Computed values

| Crystal | System | Functional | Remark | Reaction energy of the ligand's uptake [eV] |
|---|---|---|---|---|
| HfO2(-111) (monoclinic, fluorinated surface, 18.3 F/nm²) | reaction Hf(OiPr)2* + F* + iPrOH(g) → Hf(OiPr)3* + HF(g) at a top Hf atom (originally bonded to 6 F; already out on the surface, 6.3 Å from its lattice site), 1.31 nm² supercell with the surface rebuilt | rev-vdW-DF2//r²SCAN+rVV10 | not checked against measurements; includes a rearrangement of the surface; the surface has many rebuilt forms, and lower ones may exist; the surface is metastable, as it has a lower form | 0.07 |
| NiF2 surface with (110) orientation | reaction NiH* + F* + SiH4(g) → NiH2* + SiH3F(g) at a top Ni atom (originally bonded to 5 F), 1.20 nm^2 surface supercell | RPBE//r²SCAN+rVV10 | not checked against measurements | -0.48 |
| HfF4 surface with (-111) orientation | reaction Hf* + F* + Ga(NMe2)3(g) → Hf(NMe2)* + GaF(NMe2)2(g) at a top Hf atom (originally bonded to 6 F), 1.78 nm^2 surface supercell | HSE06-D3(BJ)//r²SCAN+rVV10 | not checked against measurements | -0.01 |
| CuCl surface with (110) orientation | reaction Cu(NMe3)* + NMe3(g) → Cu(NMe3)2* at a top Cu atom (originally bonded to 3 Cl), 1.60 nm^2 surface supercell | RPBE//r²SCAN+rVV10 | not checked against measurements; the whole slab distorted, so it may not be the real surface | 0.13 |